Calculated properties

Formula & Case & Method & Remark & E(σ$_{max}$) for electron-impact ionization [eV] \\
\hline
gaseous PbO & name: lead monoxide & binary-encounter-Bethe (BEB) theory on G0W0 levels//ωB97X-D3(BJ) & not checked against measurements; too low, as an outer core shell is left out & 66 \\